Sc5Ge4 (space group Pnma) by r²SCAN → electrons per atom (filled shells, Sc 3d) 1.8, band centre from the Fermi level (filled shells, Sc 3d) -1.77 eV, electrons per atom (filled shells, Ge 4s) 1.4, band centre from the Fermi level (filled shells, Ge 4s) -8.45 eV, electrons per atom (filled shells, Ge 4p) 3.3, band centre from the Fermi level (filled shells, Ge 4p) -2.31 eV